Calculations on the tantalum niobium tungsten oxide TaNb2WO8 in P-1 with optB88-vdW yield a density of states within about 0.4 eV of the Fermi energy of 0.449 states/eV per atom.
Calculations on the (101) surface plane of hafnium nickel phosphide Hf4NiP in P4/mcc (4.0 Å thick layer) with DFT (PBEsol) yield a density of states within about 0.2 eV of the Fermi energy of 0.940 states/eV per atom.
Calculations on the (11-20) surface of InBP2 in R3m (9.1 Å film) with PET-OMat-S (machine-learned potential) yield an E_surf of 0.06 J/m2.
With HSE06@PBE, we obtain for a 2D form of 1T-SnSe2 (2-layer-thick film) a calculated E_g of 1.23 eV. In the lab, SnSe2 (P-3m1) shows a band gap of 1.0 eV (n-type).